First-principles data

Within r2SCAN meta-GGA, Li2RhAl (F-43m) is found to have a formation energy per atom of -0.5 eV/atom.